Calculated properties

crystal	symmetry	case	functional	remark	result
MnNi5Sb	#123	Sb_Ni^0 center (12-fold site), supercell size: 28 atoms	PBEsol+DMFT	-	largest persistent d-electron local moment in the paramagnet 3.423 μB; largest instantaneous d-shell moment m_inst 3.596 μB
La2AsSb	-	film, in (110) orientation,, around 9 Å thick, {100} surface in the parent cubic setting	hybrid DFT (HSE06)	-	WF 3.86 eV
La4GeAsS2	#10	As_S^0 center (site 1 of 2), supercell size: 32 atoms, reference: pure elements	DFT-PBEsol	-	E_form 1.59 eV
BaAu2SnSeS3	P1	-	DFT (r2SCAN)	-	cell volume per atom 27.6 A^3/atom
Sc4BiSe3	#47	Se_i^0 center, supercell size: 32 atoms, reference: pure elements	PET-OMAD-S (machine-learned potential)	-	E_form 2.04 eV
Mg2NiO3	#164	v_Mg^0 center, supercell size: 54 atoms, reference: pure elements	DFT-PBEsol	-	E_form 4.95 eV
CrAs2	#34	-	DFT-PBEsol	-	unit-cell edge length a 5.381 Å; b 6.255 Å; c 2.983 Å
NbW3Al2N6	#1	v_N^0 center (site 4 of 4), supercell size: 36 atoms	DFT (r2SCAN)	-	mean density of states in a window of roughly ±0.4 eV centred on EF 0.277 states/eV per atom
Y2ScGa9	P4/mmm	-	HISS	-	mean density of states in a window of roughly ±0.4 eV centred on EF 0.319 states/eV per atom
Zr2Cu2Zn	P4/mbm	neutral Zr vacancy, 30-atom cell, from the pure elements	hybrid DFT (HSE06)	doubtful: it includes the strain energy of another functional's geometry	E_form 2.69 eV
Cs2U2O7	#12	v_O^0 center (4-fold site), supercell size: 33 atoms	DFT-PBEsol	doubtful: differences from other cells or methods may come from unequal k-meshes, smearings or other settings	highest spin magnetic moment among all atomic sites 0.752 μB
VGeSb	P4/nmm	(100) surface, 9.0 Å film	DFT-PBEsol	-	magnetic moment 0.18 μB per atom
Ti4Fe3Rh	#123	-	DFT (r2SCAN)	doubtful	unit-cell edge length a 2.997 Å; c 12.09 Å; calculated density 7.066 g/cm³; nearest-neighbor distance averaged over all atoms 2.571 Å; average distance from Rh to its 14 nearest neighbors 2.820 Å
Ir2MnTe6 (010) surface	#12	5.9 Å thick	HSEsol	-	theoretical band gap 0.00 eV
Ti5CrC2N4	#1	v_Ti^0 center (site 1 of 5), supercell size: 24 atoms	hybrid DFT (HSE06)	-	mean density of states in a window of roughly ±0.4 eV centred on EF 0.147 states/eV per atom; spin polarisation of the electronic states near the Fermi level -3.59 %; total spin moment ms of the cell 4.907 μB; highest spin magnetic moment among all atomic sites 2.512 μB
IrAg2CuAl4	#156	Au_Ir center, on 1 of 4 sublattice sites	hybrid DFT (HSE06)	-	mean density of states in a window of roughly ±0.4 eV centred on EF 0.182 states/eV per atom